Simulation summary

Crystal & Space group & System & Functional & Remark & Result \\
\hline
FrO$_2$Sc & I$\bar{4}$2d & - & r2SCAN meta-GGA & - & lowest optical phonon at the zone centre (negative if imaginary) 37.72 cm⁻¹; mean electronic relative permittivity 3.433; long-wavelength refractive index (mean over directions) 1.853; birefringence (extraordinary less ordinary index) -0.021 \\
CGe$_2$Si & R3m & - & r2SCAN meta-GGA & - & lattice constant a 3.580 Å; lattice constant c 17.92 Å; density 4.642 g/cm³; mean distance to the nearest neighbour 2.109 Å; mean distance from Ge to its nearest neighbour 2.077 Å \\
ordered CaCu$_2$Te$_{1.5}$Se$_{0.5}$ & Cm & - & DFT (PBEsol) & - & mean electron mass 0.15 electron masses \\
SnMoS2Se2 & P3m1 & - & HSE06 hybrid DFT & - & calculated band gap 0.00 eV \\
Mg6Hf2ZrIn3 & C2/m & at 2 GPa & DFT (PBEsol) & - & density of states within about 0.4 eV of the Fermi level 0.438 states/eV per atom \\
AlK$_2$Te$_4$Tl & I$\bar{4}$2m & - & BEEF-vdW & - & hole mass (harmonic mean over directions) 0.735 m_e; shear modulus (Hill average) 9.77 GPa; Young's modulus (Hill average) 24.67 GPa; highest zone-centre vibration of the computed cell 276.8 cm⁻¹; energy of mixing from KTlTe2 and KAlTe2 in the I4/mcm structure 7.038 meV/atom; Poisson's ratio (Hill average) 0.262 \\
AsLa$_2$O$_2$SbZn$_2$ & P4mm & - & DFT (PBEsol) & - & energy of formation -1.83 eV per atom \\
Au$_2$GeS$_2$Se$_2$Zn & C2 & - & r2SCAN meta-GGA & doubtful & static permittivity 8.3 \\